Calculated properties

According to r2SCAN+rVV10, Si substituting for Al in AlTa₆Ge [Pm-3, cubic] (1 out of 4) has a density of states within about 0.4 eV of the Fermi level of 0.959 states/eV per atom.